Computed values

- 15R-silicon carbide, B at the Si position (B_Si), Wyckoff site 3a, x = 0, y = 0, z = 0.53: r²SCAN with HSE06 band edges (remark: further charges may be stable) no. of unpaired e⁻ (charge 0) 1, no. of unpaired e⁻ (charge -1) 0.00
- MgCd4Te5 in R3m, Cr at the Mg position (Cr_Mg), in the growth limit that most favours this defect: r²SCAN+rVV10 with HSE06 band edges formation energy at the VBM for charge state +1 0.58 eV, formation energy at the VBM for charge state 0 0.92 eV, formation energy at the VBM for charge state -1 2.25 eV
- yttrium orthoaluminate in Pnma, Y-on-Al antisite (Y_Al): r²SCAN with HSE06 band edges (remark: further charges may be stable) (2-/4-) level relative to the valence band maximum 7.05 eV, (2-/4-) level's depth below the conduction band minimum 0.31 eV
- CaFe2(P2O7)2 in P-1, (112) facet, top layer O, then O and O: r²SCAN+U occupied surface-state energy referenced to the valence band top 1.15 eV, depth of empty surface states below the conduction band minimum 0.28 eV, mean in-plane tensile surface stress 1.8 N/m
- Co3GaC in Pm-3m, neutral Ga vacancy (V_Ga), Ga-rich conditions: r2SCAN defect formation energy (no ionic relaxation) 2.54 eV, change in net magnetisation -0.8 μ_B
- Ca0.5Sr0.5SnO3 in Pnma, random solid solution: r2SCAN formation energy per atom -2.48 eV/atom
- AuO in C2/c, (11-1) facet, top layer O, then 3 Au and, on the other side, top layer O, then Au: r2SCAN average surface energy 0.77 J/m², mean direction-averaged surface stress (tensile positive) 1.2 N/m
- MnGaSn in I4/mmm, (101) facet, top layer a half layer of Ga, then a half layer of Mn, a half layer of Ga and Sn: r2SCAN site-projected magnetic moment of the outermost Mn atoms 3.85 μ_B